Q: What does PBEsol give for the band of the bend of SiH bonded to three Si (4 modes per cell) at the reacting site before the step SiH3* → SiH* + H2(g) (at two bonded surface atoms (Ge-SiH3 and Ge-H)) on otherwise H-covered Si(110) (1.3 nm² cell) (remark: not checked against measurements)?
A: The out-of-plane IR intensity per cell is 1.5 km/mol.

Q: What does PBEsol give for the band of the torsion of CH3 bonded to N (3 modes per cell) at the reacting site after the step O-H* + HfCp(NMe2)3 → O-Hf(C5H5)(NMe2)2* + HNMe2 on hydroxylated α-cristobalite SiO2(101) (single silanols, 4.9 OH/nm²) (1.6 nm² supercell) (remark: not checked against measurements; the product may have lower forms; less sure, as it couples to atoms that were held)?
A: The out-of-plane IR intensity per cell is 19 km/mol.